Relaxed structures from a DFT study of Cr at the Σ3 (112)[1-10] symmetric tilt grain boundary in fcc Cu

They can include metastable forms and reference structures, such as a clean host or a free molecule. Learned potentials proposed many of the starting structures, and made any amorphous part.

A periodic cell (CrCu231, net moment 4.1 μB), relaxed in r2SCAN with the first 20 atoms held:
232
Lattice="5.0567 6.1932 0 -5.0567 6.1932 0 0 0 42.5377" pbc="T T T"
Cu 0 0.061 0.922
Cu -1.264 4.151 0.874
Cu 1.264 4.15 0.874
Cu -2.528 6.254 0.922
Cu 0 6.254 0.922
Cu 2.528 6.254 0.922
Cu -1.264 10.344 0.874
Cu 1.264 10.344 0.874
Cu -2.529 3.63 40.982
Cu 0 3.63 40.982
Cu 2.529 3.63 40.982
Cu 0 9.823 40.982
Cu -3.793 5.758 41.424
Cu -1.264 5.758 41.424
Cu 1.264 5.758 41.424
Cu 3.793 5.758 41.424
Cu -1.264 1.926 42.401
Cu 1.264 1.926 42.401
Cu -1.264 8.119 42.401
Cu 1.264 8.119 42.401
Cu 0.002 2.329 2.025
Cu -2.527 8.522 2.024
Cu 0.002 8.523 2.025
Cu 2.53 8.523 2.024
Cu -3.791 6.581 2.958
Cu -1.262 6.581 2.958
Cu 1.266 6.581 2.958
Cu 3.794 6.581 2.958
Cu -2.525 4.496 3.236
Cu 0.003 4.496 3.237
Cu 2.532 4.496 3.236
Cu 0.003 10.689 3.237
Cu -1.262 2.535 4.21
Cu 1.267 2.535 4.21
Cu -1.262 8.729 4.21
Cu 1.267 8.729 4.21
Cu 0.002 0.486 5.031
Cu -2.526 6.68 5.031
Cu 0.002 6.68 5.031
Cu 2.53 6.68 5.031
Cu -1.263 4.616 5.555
Cu 1.266 4.615 5.555
Cu -1.263 10.809 5.555
Cu 1.266 10.809 5.555
Cu 0.001 2.582 6.396
Cu -2.527 8.775 6.397
Cu 0.001 8.775 6.397
Cu 2.53 8.775 6.397
Cu -3.793 6.705 7.158
Cu -1.264 6.705 7.158
Cu 1.264 6.705 7.158
Cu 3.792 6.705 7.158
Cu -2.53 4.644 7.802
Cu -0.002 4.645 7.801
Cu 2.527 4.644 7.802
Cu -0.002 10.838 7.801
Cu -1.265 2.591 8.582
Cu 1.263 2.591 8.583
Cu -1.266 8.785 8.583
Cu 1.262 8.785 8.582
Cu -0.003 0.525 9.321
Cu -2.531 6.718 9.32
Cu -0.002 6.718 9.321
Cu 2.526 6.718 9.321
Cu -3.797 4.658 10.013
Cu -1.267 4.658 10.013
Cu 1.261 4.658 10.013
Cu 3.789 4.658 10.013
Cu -0.004 2.599 10.77
Cu -2.532 8.792 10.77
Cu -0.004 8.793 10.77
Cu 2.525 8.792 10.767
Cu -3.798 6.73 11.499
Cu -1.268 6.73 11.499
Cu 1.26 6.73 11.5
Cu 3.788 6.729 11.5
Cu -2.534 4.668 12.205
Cu -0.004 4.668 12.209
Cu 2.523 4.667 12.209
Cu -0.007 10.861 12.209
Cu -1.272 2.607 12.96
Cu 1.258 2.607 12.963
Cu -1.269 8.8 12.963
Cu 1.26 8.8 12.96
Cu -0.008 0.546 13.683
Cu -2.535 6.739 13.68
Cu -0.005 6.739 13.683
Cu 2.522 6.737 13.685
Cu -3.799 4.676 14.39
Cu -1.272 4.675 14.39
Cu 1.258 4.675 14.4
Cu 3.784 4.675 14.4
Cu -0.013 2.616 15.162
Cu -2.536 8.808 15.162
Cu -0.003 8.809 15.162
Cu 2.521 8.803 15.164
Cu -3.801 6.752 15.86
Cu -1.273 6.752 15.86
Cu 1.254 6.751 15.87
Cu 3.785 6.751 15.87
Cu -2.538 4.676 16.563
Cu -0.016 4.688 16.569
Cu 2.519 4.684 16.582
Cu -0.003 10.881 16.569
Cu -1.277 2.621 17.391
Cu 1.248 2.63 17.373
Cu -1.268 8.823 17.372
Cu 1.258 8.814 17.391
Cu -0.001 0.586 18.036
Cu -2.538 6.745 18.026
Cu -0.019 6.779 18.036
Cu 2.518 6.767 18.038
Cu -3.796 4.669 18.734
Cu -1.281 4.669 18.734
Cu 1.233 4.701 18.735
Cu 3.803 4.701 18.735
Cu -0.044 2.658 19.715
Cr -2.539 8.82 19.726
Cu 2.518 8.848 19.709
Cu 0.023 8.851 19.714
Cu -3.834 6.666 20.166
Cu -1.244 6.667 20.166
Cu 1.26 6.724 20.168
Cu 3.775 6.724 20.168
Cu -1.282 4.354 21.145
Cu 1.231 4.388 21.146
Cu 1.259 10.546 21.145
Cu -1.253 10.581 21.146
Cu -1.284 2.132 22.146
Cu 1.239 2.139 22.137
Cu -1.268 8.332 22.138
Cu 1.254 8.325 22.147
Cu -0.011 0.039 22.226
Cu -2.541 6.234 22.206
Cu -0.014 6.231 22.226
Cu 2.516 6.227 22.216
Cu -0.02 3.95 23.308
Cu 2.514 3.947 23.29
Cu -2.543 3.953 23.306
Cu -0.009 10.143 23.308
Cu -3.805 5.887 24.25
Cu -1.281 5.887 24.25
Cu 1.251 5.882 24.249
Cu 3.777 5.882 24.249
Cu -0.017 1.778 24.511
Cu -2.544 7.973 24.505
Cu -0.015 7.972 24.511
Cu 2.512 7.973 24.511
Cu -1.28 3.735 25.493
Cu 1.25 3.734 25.487
Cu -1.282 9.927 25.487
Cu 1.249 9.928 25.494
Cu -2.543 5.781 26.32
Cu -0.014 5.782 26.319
Cu 2.514 5.784 26.319
Cu -0.015 11.975 26.319
Cu -1.278 1.655 26.835
Cu 1.25 1.655 26.833
Cu -1.278 7.848 26.833
Cu 1.25 7.848 26.835
Cu -2.542 3.687 27.681
Cu -0.012 3.688 27.678
Cu 2.515 3.689 27.677
Cu -0.015 9.881 27.678
Cu -3.805 5.76 28.443
Cu -1.277 5.76 28.443
Cu 1.252 5.76 28.442
Cu 3.78 5.76 28.442
Cu -0.011 1.628 29.082
Cu -2.539 7.822 29.082
Cu -0.011 7.822 29.083
Cu 2.518 7.821 29.083
Cu -1.274 3.683 29.865
Cu 1.253 3.683 29.865
Cu -1.275 9.876 29.865
Cu 1.253 9.876 29.865
Cu -2.538 5.751 30.604
Cu -0.009 5.751 30.604
Cu 2.519 5.751 30.604
Cu -0.01 11.944 30.604
Cu -1.272 1.62 31.295
Cu 1.256 1.619 31.295
Cu -1.272 7.813 31.295
Cu 1.256 7.813 31.296
Cu -2.537 3.68 32.052
Cu -0.008 3.68 32.053
Cu 2.52 3.68 32.053
Cu -0.008 9.873 32.053
Cu -3.8 5.744 32.782
Cu -1.271 5.744 32.782
Cu 1.257 5.744 32.783
Cu 3.785 5.744 32.783
Cu -0.006 1.615 33.49
Cu -2.534 7.808 33.49
Cu -0.006 7.808 33.49
Cu 2.522 7.808 33.49
Cu -1.27 3.676 34.247
Cu 1.259 3.676 34.247
Cu -1.27 9.87 34.247
Cu 1.258 9.87 34.246
Cu -2.533 5.739 34.964
Cu -0.005 5.739 34.965
Cu 2.524 5.739 34.965
Cu -0.005 11.932 34.965
Cu -1.268 1.612 35.676
Cu 1.26 1.612 35.676
Cu -1.268 7.805 35.676
Cu 1.26 7.805 35.676
Cu -2.532 3.673 36.452
Cu -0.003 3.674 36.452
Cu 2.525 3.674 36.452
Cu -0.003 9.867 36.452
Cu -3.795 5.732 37.143
Cu -1.267 5.732 37.143
Cu 1.262 5.732 37.143
Cu 3.79 5.732 37.143
Cu -0.001 1.609 37.851
Cu -2.53 7.803 37.851
Cu -0.001 7.803 37.851
Cu 2.527 7.803 37.851
Cu -1.265 3.669 38.678
Cu 1.263 3.669 38.678
Cu -1.265 9.862 38.678
Cu 1.263 9.862 38.678
Cu -2.529 5.721 39.306
Cu 0 5.721 39.305
Cu 2.528 5.721 39.306
Cu 0 11.914 39.305
Cu -1.263 1.607 40.012
Cu 1.265 1.607 40.012
Cu -1.263 7.8 40.012
Cu 1.265 7.8 40.012

A periodic cell (CrCu231, net moment 4.1 μB), relaxed in r2SCAN with the first 20 atoms held:
232
Lattice="5.0567 6.1932 0 -5.0567 6.1932 0 0 0 42.5377" pbc="T T T"
Cu 0 0.061 0.922
Cu -1.264 4.151 0.874
Cu 1.264 4.15 0.874
Cu -2.528 6.254 0.922
Cu 0 6.254 0.922
Cu 2.528 6.254 0.922
Cu -1.264 10.344 0.874
Cu 1.264 10.344 0.874
Cu -2.529 3.63 40.982
Cu 0 3.63 40.982
Cu 2.529 3.63 40.982
Cu 0 9.823 40.982
Cu -3.793 5.758 41.424
Cu -1.264 5.758 41.424
Cu 1.264 5.758 41.424
Cu 3.793 5.758 41.424
Cu -1.264 1.926 42.401
Cu 1.264 1.926 42.401
Cu -1.264 8.119 42.401
Cu 1.264 8.119 42.401
Cu 0.001 2.321 2.024
Cu -2.527 8.515 2.024
Cu 0.001 8.515 2.024
Cu 2.529 8.515 2.024
Cu -3.791 6.562 2.952
Cu -1.263 6.561 2.952
Cu 1.265 6.562 2.952
Cu 3.793 6.562 2.952
Cu -2.526 4.476 3.247
Cu 0.002 4.476 3.247
Cu 2.53 4.476 3.247
Cu 0.002 10.669 3.247
Cu -1.263 2.502 4.209
Cu 1.266 2.502 4.209
Cu -1.263 8.695 4.209
Cu 1.265 8.695 4.209
Cu 0 0.441 5.024
Cu -2.528 6.634 5.024
Cu 0 6.634 5.025
Cu 2.529 6.634 5.024
Cu -1.265 4.569 5.562
Cu 1.263 4.569 5.563
Cu -1.265 10.762 5.562
Cu 1.263 10.762 5.563
Cu -0.001 2.526 6.395
Cu -2.53 8.72 6.395
Cu -0.001 8.72 6.395
Cu 2.527 8.72 6.395
Cu -3.795 6.644 7.152
Cu -1.267 6.644 7.153
Cu 1.262 6.644 7.152
Cu 3.79 6.644 7.152
Cu -2.533 4.581 7.803
Cu -0.005 4.581 7.803
Cu 2.524 4.581 7.803
Cu -0.004 10.774 7.803
Cu -1.269 2.522 8.579
Cu 1.26 2.522 8.578
Cu -1.269 8.716 8.579
Cu 1.26 8.715 8.579
Cu -0.006 0.451 9.315
Cu -2.534 6.644 9.315
Cu -0.006 6.644 9.315
Cu 2.523 6.644 9.315
Cu -1.271 4.581 10.011
Cu 1.257 4.581 10.01
Cu -1.271 10.774 10.011
Cu 1.257 10.774 10.01
Cu -0.007 2.517 10.765
Cu -2.536 8.71 10.765
Cu -0.007 8.71 10.765
Cu 2.521 8.71 10.765
Cu -3.801 6.643 11.492
Cu -1.273 6.643 11.492
Cu 1.256 6.643 11.493
Cu 3.784 6.644 11.493
Cu -2.538 4.577 12.203
Cu -0.009 4.577 12.203
Cu 2.519 4.577 12.203
Cu -0.01 10.771 12.203
Cu -1.274 2.513 12.956
Cu 1.254 2.512 12.956
Cu -1.274 8.705 12.956
Cu 1.255 8.706 12.956
Cu -0.012 0.447 13.674
Cu -2.54 6.64 13.672
Cu -0.011 6.64 13.672
Cu 2.518 6.64 13.674
Cu -1.276 4.573 14.388
Cu 1.252 4.573 14.389
Cu -1.276 10.765 14.389
Cu 1.252 10.766 14.389
Cu -0.013 2.508 15.157
Cu -2.542 8.701 15.155
Cu -0.011 8.701 15.156
Cu 2.516 8.701 15.157
Cu -3.807 6.642 15.85
Cu -1.278 6.64 15.848
Cu 1.251 6.642 15.85
Cu 3.779 6.636 15.853
Cu -2.544 4.567 16.566
Cu -0.013 4.567 16.566
Cu 2.509 4.569 16.566
Cu -0.01 10.762 16.566
Cu -1.279 2.495 17.369
Cu 1.25 2.509 17.379
Cu -1.279 8.698 17.364
Cu 1.248 8.702 17.38
Cu -0.011 0.451 18.018
Cu -2.545 6.638 18.008
Cu -0.015 6.638 18.008
Cu 2.508 6.644 18.018
Cu -1.28 4.537 18.722
Cu -1.28 10.764 18.712
Cu 1.247 4.568 18.753
Cu 1.248 10.761 18.753
Cu -2.529 8.713 19.648
Cu -0.033 8.712 19.649
Cu -0.011 2.53 19.655
Cu 2.507 8.722 19.654
Cu -1.28 6.548 20.108
Cu -3.803 6.628 20.144
Cu 1.243 6.627 20.145
Cu 3.776 6.637 20.131
Cu -1.28 4.129 21.124
Cu 1.271 4.102 21.145
Cu 1.225 10.295 21.145
Cu -1.28 10.432 21.079
Cu -2.563 5.996 22.105
Cu 0 5.996 22.105
Cu 2.513 6.047 22.118
Cu -0.019 12.241 22.118
Cr -1.284 8.177 22.179
Cu 1.206 1.937 22.35
Cu -1.283 1.958 22.287
Cu 1.285 8.13 22.348
Cu -2.539 3.877 23.34
Cu -0.025 3.878 23.34
Cu 2.499 3.912 23.34
Cu -0.006 10.105 23.339
Cu -3.802 5.939 24.182
Cu -1.282 5.934 24.17
Cu 1.239 5.939 24.182
Cu 3.775 5.931 24.181
Cu -0.024 1.801 24.674
Cu -2.547 8.006 24.664
Cu -0.016 8.006 24.663
Cu 2.517 7.994 24.674
Cu -1.281 3.828 25.528
Cu 1.243 3.828 25.525
Cu -1.281 10.02 25.517
Cu 1.252 10.022 25.525
Cu -2.542 5.894 26.292
Cu -0.018 5.894 26.292
Cu 2.511 5.891 26.291
Cu -0.014 12.085 26.291
Cu -1.279 1.756 26.924
Cu 1.249 1.758 26.921
Cu -1.278 7.95 26.916
Cu 1.251 7.951 26.921
Cu -2.543 3.805 27.708
Cu -0.014 3.804 27.708
Cu 2.516 3.803 27.703
Cu -0.015 9.996 27.703
Cu -3.806 5.867 28.445
Cu -1.277 5.868 28.446
Cu 1.252 5.867 28.445
Cu 3.78 5.867 28.444
Cu -0.011 1.731 29.134
Cu -2.539 7.924 29.131
Cu -0.011 7.925 29.131
Cu 2.517 7.924 29.134
Cu -1.275 3.784 29.888
Cu 1.254 3.784 29.887
Cu -1.275 9.978 29.888
Cu 1.252 9.978 29.887
Cu -2.538 5.843 30.618
Cu -0.01 5.843 30.618
Cu 2.519 5.844 30.617
Cu -0.01 12.037 30.618
Cu -1.273 1.707 31.327
Cu 1.256 1.707 31.326
Cu -1.273 7.9 31.325
Cu 1.255 7.9 31.326
Cu -2.537 3.762 32.071
Cu -0.008 3.762 32.071
Cu 2.52 3.762 32.072
Cu -0.008 9.956 32.072
Cu -3.8 5.819 32.797
Cu -1.272 5.819 32.798
Cu 1.257 5.819 32.797
Cu 3.785 5.819 32.797
Cu -0.006 1.684 33.51
Cu -2.534 7.878 33.51
Cu -0.006 7.878 33.51
Cu 2.522 7.878 33.511
Cu -1.27 3.739 34.262
Cu 1.258 3.74 34.262
Cu -1.27 9.933 34.262
Cu 1.259 9.933 34.262
Cu -2.533 5.796 34.977
Cu -0.004 5.796 34.977
Cu 2.524 5.796 34.977
Cu -0.005 11.989 34.977
Cu -1.268 1.663 35.689
Cu 1.26 1.663 35.689
Cu -1.268 7.856 35.689
Cu 1.26 7.856 35.689
Cu -2.532 3.717 36.464
Cu -0.003 3.717 36.464
Cu 2.525 3.717 36.464
Cu -0.003 9.911 36.464
Cu -3.795 5.769 37.151
Cu -1.267 5.769 37.15
Cu 1.262 5.769 37.151
Cu 3.79 5.77 37.151
Cu -0.001 1.641 37.858
Cu -2.53 7.834 37.858
Cu -0.001 7.834 37.858
Cu 2.527 7.834 37.858
Cu -1.265 3.691 38.687
Cu 1.263 3.691 38.687
Cu -1.265 9.885 38.687
Cu 1.263 9.884 38.687
Cu -2.529 5.739 39.308
Cu -0.001 5.739 39.308
Cu 2.528 5.739 39.308
Cu 0 11.932 39.308
Cu -1.264 1.616 40.014
Cu 1.265 1.616 40.014
Cu -1.263 7.809 40.014
Cu 1.265 7.81 40.014

A periodic cell (CrCu231, net moment 4.1 μB), relaxed in r2SCAN with the first 20 atoms held:
232
Lattice="5.0567 6.1932 0 -5.0567 6.1932 0 0 0 42.5377" pbc="T T T"
Cu 0 0.061 0.922
Cu -1.264 4.151 0.874
Cu 1.264 4.15 0.874
Cu -2.528 6.254 0.922
Cu 0 6.254 0.922
Cu 2.528 6.254 0.922
Cu -1.264 10.344 0.874
Cu 1.264 10.344 0.874
Cu -2.529 3.63 40.982
Cu 0 3.63 40.982
Cu 2.529 3.63 40.982
Cu 0 9.823 40.982
Cu -3.793 5.758 41.424
Cu -1.264 5.758 41.424
Cu 1.264 5.758 41.424
Cu 3.793 5.758 41.424
Cu -1.264 1.926 42.401
Cu 1.264 1.926 42.401
Cu -1.264 8.119 42.401
Cu 1.264 8.119 42.401
Cu 0.001 2.328 2.025
Cu -2.527 8.521 2.025
Cu 0.001 8.521 2.024
Cu 2.53 8.521 2.024
Cu -3.791 6.578 2.957
Cu -1.263 6.578 2.957
Cu 1.266 6.578 2.957
Cu 3.794 6.578 2.957
Cu -2.525 4.493 3.239
Cu 0.003 4.493 3.239
Cu 2.531 4.493 3.239
Cu 0.003 10.686 3.239
Cu -1.262 2.53 4.21
Cu 1.267 2.53 4.21
Cu -1.261 8.723 4.21
Cu 1.267 8.723 4.21
Cu 0.002 0.479 5.03
Cu -2.527 6.672 5.03
Cu 0.002 6.672 5.03
Cu 2.53 6.672 5.03
Cu -1.263 4.607 5.557
Cu 1.265 4.607 5.557
Cu -1.263 10.801 5.557
Cu 1.265 10.801 5.557
Cu 0.001 2.572 6.397
Cu -2.527 8.765 6.397
Cu 0.001 8.765 6.397
Cu 2.529 8.765 6.397
Cu -3.793 6.694 7.157
Cu -1.265 6.694 7.157
Cu 1.264 6.694 7.157
Cu 3.792 6.694 7.157
Cu -2.53 4.633 7.802
Cu -0.002 4.633 7.802
Cu 2.526 4.633 7.802
Cu -0.002 10.826 7.802
Cu -1.266 2.579 8.582
Cu 1.262 2.579 8.582
Cu -1.266 8.772 8.582
Cu 1.262 8.772 8.582
Cu -0.003 0.512 9.32
Cu -2.531 6.705 9.32
Cu -0.003 6.705 9.32
Cu 2.526 6.705 9.32
Cu -1.269 4.644 10.013
Cu 1.26 4.644 10.013
Cu 3.788 4.644 10.013
Cu 1.26 10.837 10.013
Cu -0.004 2.584 10.77
Cu -2.533 8.778 10.77
Cu -0.004 8.777 10.77
Cu 2.524 8.778 10.77
Cu -3.798 6.714 11.498
Cu -1.269 6.714 11.498
Cu 1.259 6.714 11.499
Cu 3.787 6.714 11.499
Cu -2.535 4.651 12.207
Cu -0.006 4.651 12.206
Cu 2.522 4.651 12.207
Cu -0.006 10.844 12.206
Cu -1.271 2.59 12.964
Cu 1.258 2.59 12.963
Cu -1.271 8.783 12.963
Cu 1.258 8.783 12.964
Cu -0.008 0.528 13.681
Cu -2.536 6.721 13.68
Cu -0.007 6.721 13.681
Cu 2.521 6.721 13.682
Cu -3.801 4.656 14.392
Cu -1.272 4.656 14.392
Cu 1.255 4.656 14.391
Cu 3.785 4.656 14.391
Cu -0.009 2.594 15.168
Cu -2.537 8.788 15.167
Cu -0.008 8.787 15.168
Cu 2.52 8.789 15.169
Cu -3.802 6.731 15.858
Cu -1.274 6.731 15.858
Cu 1.255 6.731 15.861
Cu 3.783 6.731 15.861
Cu -2.539 4.661 16.568
Cu -0.012 4.66 16.566
Cu 2.518 4.661 16.564
Cu -0.009 10.853 16.566
Cu -1.275 2.601 17.395
Cu 1.253 2.602 17.391
Cu -1.275 8.795 17.391
Cu 1.253 8.794 17.395
Cu -0.009 0.55 18.022
Cu -2.54 6.744 18.021
Cu -0.013 6.743 18.022
Cu 2.517 6.746 18.025
Cu -3.804 4.662 18.731
Cu -1.277 4.662 18.731
Cu 1.252 4.668 18.721
Cu 3.78 4.669 18.721
Cu -0.01 2.643 19.693
Cu -2.541 8.84 19.688
Cu -0.014 8.836 19.694
Cu 2.516 8.838 19.703
Cu -3.801 6.693 20.141
Cu -1.28 6.694 20.141
Cu 1.248 6.712 20.143
Cu 3.786 6.712 20.143
Cu -1.274 4.346 21.128
Cu 1.247 4.37 21.106
Cu 1.25 10.539 21.128
Cu -1.271 10.562 21.106
Cu 1.25 2.129 22.049
Cu -1.277 2.117 22.113
Cu -1.278 8.321 22.051
Cu 1.248 8.31 22.113
Cu -0.008 0.018 22.198
Cu -2.542 6.205 22.203
Cu -0.018 6.211 22.198
Cu 2.515 6.225 22.182
Cu 2.514 3.962 23.246
Cu -2.543 3.907 23.287
Cu 0.008 3.89 23.286
Cu -0.037 10.084 23.286
Cu -3.833 5.801 24.223
Cu -1.253 5.801 24.223
Cu 1.256 5.857 24.222
Cu 3.771 5.858 24.222
Cu -0.052 1.742 24.528
Cr -2.545 7.941 24.458
Cu 0.021 7.934 24.527
Cu 2.512 7.947 24.509
Cu -1.284 3.712 25.496
Cu 1.235 3.748 25.493
Cu -1.266 9.942 25.492
Cu 1.252 9.905 25.496
Cu -2.543 5.788 26.302
Cu -0.02 5.803 26.307
Cu 2.513 5.796 26.304
Cu -0.01 11.997 26.307
Cu -1.284 1.66 26.858
Cu 1.244 1.671 26.862
Cu -1.272 7.864 26.862
Cu 1.255 7.854 26.858
Cu -2.542 3.701 27.686
Cu -0.018 3.707 27.683
Cu 2.515 3.704 27.674
Cu -0.009 9.9 27.683
Cu -3.804 5.776 28.44
Cu -1.278 5.776 28.44
Cu 1.25 5.773 28.436
Cu 3.781 5.773 28.436
Cu -0.014 1.643 29.097
Cu -2.539 7.836 29.093
Cu -0.008 7.836 29.097
Cu 2.517 7.833 29.098
Cu -1.275 3.697 29.87
Cu 1.254 3.696 29.865
Cu -1.276 9.889 29.865
Cu 1.254 9.891 29.87
Cu -2.538 5.764 30.605
Cu -0.009 5.763 30.604
Cu 2.518 5.762 30.603
Cu -0.011 11.957 30.604
Cu -1.274 1.631 31.304
Cu 1.256 1.631 31.301
Cu -1.273 7.825 31.301
Cu 1.256 7.825 31.304
Cu -2.537 3.692 32.056
Cu -0.007 3.692 32.054
Cu 2.52 3.691 32.055
Cu -0.009 9.885 32.055
Cu -3.8 5.754 32.784
Cu -1.272 5.754 32.784
Cu 1.257 5.754 32.784
Cu 3.785 5.754 32.784
Cu -0.006 1.625 33.494
Cu -2.535 7.817 33.493
Cu -0.007 7.818 33.494
Cu 2.522 7.817 33.496
Cu -1.27 3.685 34.249
Cu 1.258 3.685 34.249
Cu -1.27 9.878 34.249
Cu 1.258 9.878 34.249
Cu -2.533 5.747 34.967
Cu -0.005 5.747 34.966
Cu 2.523 5.747 34.966
Cu -0.005 11.94 34.966
Cu -1.268 1.619 35.679
Cu 1.26 1.619 35.678
Cu -1.268 7.812 35.678
Cu 1.26 7.812 35.679
Cu -2.532 3.679 36.453
Cu -0.004 3.68 36.454
Cu 2.525 3.679 36.454
Cu -0.003 9.873 36.454
Cu -3.796 5.737 37.144
Cu -1.267 5.737 37.144
Cu 1.262 5.737 37.144
Cu 3.79 5.737 37.144
Cu -0.002 1.614 37.853
Cu -2.53 7.807 37.852
Cu -0.002 7.807 37.853
Cu 2.527 7.807 37.852
Cu -1.266 3.672 38.68
Cu 1.263 3.672 38.68
Cu -1.265 9.865 38.68
Cu 1.263 9.865 38.68
Cu -2.529 5.723 39.306
Cu -0.001 5.723 39.306
Cu 2.528 5.723 39.306
Cu -0.001 11.916 39.306
Cu -1.264 1.608 40.013
Cu 1.265 1.608 40.013
Cu -1.264 7.801 40.013
Cu 1.265 7.801 40.013
